DFT results

When Cs4Si3Se3 (#42) is calculated with GGA-PBEsol, the mean atomic volume is 36.5 A^3/atom.
When Mo2Nb3ZrN6 (#156) (biaxial ε∥ = +1.2%, (0001) plane) is calculated with PET-OMAD-S (machine-learned potential), the mean atomic volume is 10.8 A^3/atom.
We ran DFT-LDA on ZrLiS2 (#160) and found that its mean atomic volume is 17.2 A^3/atom.
When Mo6SbTe8 (#148) is calculated with GGA-PBE, the mean atomic volume is 25.6 A^3/atom.
We ran GGA-PBEsol on Zn2SrPAs (#99) and found that its mean atomic volume is 23.4 A^3/atom.
We ran PBE+U on MnAg8O6 (#148) and found that its mean atomic volume is 13.9 A^3/atom.
We ran Stillinger-Weber (force field) on ordered ZnS0.5Se0.5 (#160) and found that its mean atomic volume is 21.4 A^3/atom.
We ran PBE+D3(BJ) on ordered W0.5Mo0.5SSe (#156) (+2% axial strain in the [11-20] direction) and found that its mean atomic volume is 18.8 A^3/atom.